Task: estimate the r²SCAN+rVV10 on rev-vdW-DF2 geometries result for an ordered monolayer of the thiol C12H23F3S (R-SH → RS* + ½ H2, R = 12,12,12-trifluorododecyl) on pristine Ni(111) (4.81 molecules per nm², 1 per cell) (remark: this kind of calculation missed its lab check; such changes were mostly too negative).
Answer: change in work function on coating -0.04 eV

Task: estimate the r²SCAN ΔSCF on r²SCAN+rVV10 geometries result for a surface O atom (bonded to H and Si, and to Ga of the adsorbate; donating an H bond to O; 0.1 Å below the adsorbate-free surface's top heavy atom) beside intact adsorbed GaBr3 on α-cristobalite SiO2(101) with 4.9 single silanols per nm² (coverage 0.61 per nm²) (remark: its lab check passed, but had no case like this).
Answer: core-level O 1s binding energy (from the vacuum level of the adsorbate-free surface, calibrated to one measured line) 539.49 eV, core-level O 1s binding-energy shift (relative to the substrate's own line) 1.52 eV, initial-state part of the O 1s shift (relative to the substrate's own line) 1.58 eV and final-state (screening) part of the O 1s shift (relative to the substrate's own line) -0.06 eV

Q: What does RPBE//rev-vdW-DF2 give for the reaction H2* → 2 H* on Co/Si-terminated CoSi(100) precovered with 13.7 Si per nm² (1.17 nm² cell) (remark: not checked against measurements)?
A: The reaction energy (each species adsorbed separately) is -0.97 eV.

Task: estimate the HSE06-D3(BJ)//r²SCAN+rVV10 with a ωB97M-V cluster correction result for the etch step (*N)2(*NH)Si(OH) + HF(g) + HF(g) → (*N)(*NH)SiF(OH) + *NH + HF(g) (HF breaking the Si-N back bond (to *N), with a second HF as the proton's relay) on β-Si3N4(0001) with surface group densities of 6.0 nm⁻² for OH and 6.0 nm⁻² for NH (1.50 nm² cell) (remark: not checked against measurements; the surface is metastable, as it has a lower form).
Answer: co-adsorption energy of both molecules before reaction (negative if bound) -1.07 eV, reaction energy (from the separated reactants to the separated products) -0.02 eV and reaction energy (from the separated reactants to the adsorbed products, before desorption) -0.55 eV

Task: estimate the LAK on r²SCAN geometries result for MgZnO2 (Pmc2₁) with Cl replacing 1.56% of the O atoms, a dopant density of 6.6×10²⁰ cm⁻³ (ordered alloy, periodic array of neutral dopants, site beside 2 Mg and 2 Zn, at the undoped r2SCAN lattice, site symmetry m, no spin-orbit coupling) (remark: not checked against measurements; another form is close in energy, and other methods may prefer it).
Answer: band velocity relative to the undoped band's (corrected for the array's band folding, at the Fermi surface) 0.99, spectral weight kept by the unfolded band (at the Fermi surface) 98 %, share of the band on Cl (at the Fermi surface) 0.8 % and share of the band on the replaced atom before doping (at the Fermi surface) 1.0 %

Q: What does r²SCAN on r²SCAN+rVV10 geometries give for a surface O atom (bonded to 2 Hf, and to C of the adsorbate; 0.1 Å above the adsorbate-free surface's top heavy atom) beside intact adsorbed W(CO)6 on bare monoclinic HfO2(-111) (coverage 0.76 per nm²)?
A: The Bader charge of O (ground state) is -1.30 e and the Bader charge of O (with the core hole, counting its charge) is -0.78 e.

Q: What does r²SCAN+rVV10 with HSE06 band edges give for a Mn interstitial in monoclinic As2Te3 (in the growth that favours it most, with chemical potentials relative to the elements of -1.32 eV for Mn) (remark: a lower state may be missing; not checked against measurements)?
A: The formation energy with Fermi level at valence band top (charge +2) is 0.23 eV, the formation energy with Fermi level at valence band top (charge +1) is 0.97 eV, the formation energy with Fermi level at valence band top (charge 0) is 1.45 eV, the formation energy with Fermi level at valence band top (charge -1) is 2.26 eV and the formation energy with Fermi level in mid gap is 0.99 eV.

Task: estimate the r²SCAN ΔSCF on r²SCAN+rVV10 geometries result for an N atom (in C2H6N; bonded to 2 C, and to 2 Cu of the surface) of reacted Sn(NMe2)4 (split into C6H18N3Sn (on Cu) and C2H6N (on Cu)) on bare Cu(100) (coverage 0.99 per nm²) (remark: its lab check passed, but had no case like this; other products may be lower).
Answer: core-level N 1s binding energy (from the Fermi level, calibrated to one measured line) 397.67 eV

Q: What does PBEsol on HSE06 geometries give for interstitial O (charge -2; 1.4 Å into the amorphous SiO2 from the interface; nearest its centre are O at 0.0 Å, Si at 1.6 Å and Hf at 2.0 Å) in a stack of a-HfO2 on a-SiO2 (remark: atoms' shifts narrowly missed their lab check; one small model of the interface; includes a wider rearrangement of the stack)?
A: The initial-state O 1s binding-energy shift caused by the defect (one atom 3.0 Å from the defect's centre) is -0.46 eV, the initial-state O 1s binding-energy shift caused by the defect (one atom 3.2 Å from the defect's centre) is -0.17 eV, the initial-state Si 2p binding-energy shift caused by the defect (one atom 3.3 Å from the defect's centre) is -0.54 eV, the initial-state O 1s binding-energy shift caused by the defect (one atom 3.3 Å from the defect's centre) is -0.43 eV, the initial-state O 1s binding-energy shift caused by the defect (one atom 3.4 Å from the defect's centre, the lower in value of 2 sorts there) is -0.46 eV and the initial-state O 1s binding-energy shift caused by the defect (one atom 3.4 Å from the defect's centre, the higher in value of 2 sorts there) is -0.33 eV.

Q: What does HSE give for a Sn substitutional on Al in aluminum nitride AlN (charge 0, spin 1/2, about Cs symmetry, nucleus: Al with 4 N at 1.89 to 1.90 Å, 5.24 Å from the atom with the most spin, mean of 2 alike) (remark: this charge is never the stable one; the isotropic part lacks core polarization)?
A: The isotropic ²⁷Al hyperfine coupling a is 10.7 MHz and the axial ²⁷Al hyperfine coupling b (A∥ = a + 2b) is 0.47 MHz.

Q: What does r²SCAN+rVV10 give for acetic acid adsorbed on a free monolayer of MoSe2 (coverage 0.66 per nm², intact)?
A: The net Bader charge on the adsorbate is -0.02 e and the vacuum level shift on adsorption is -0.11 eV.

Q: What does r²SCAN+rVV10 give for the etch step F2(g) → F (on the site's own Si and its neighbour Si) + F (on the site's own Si), with the surface's Si-Si (the named bond) parted (the first reaction of F2 near the Si-Si chain bond of (*Si)(*SiF)SiF2; once the site has reacted with 1 F2) on Si(110) with a single fluorine atom chemisorbed on each first-layer silicon atom (1.25 nm² cell)?
A: The change in the cell's outward dipole (with the products adsorbed, from the surface before the step) is -0.07 e Å.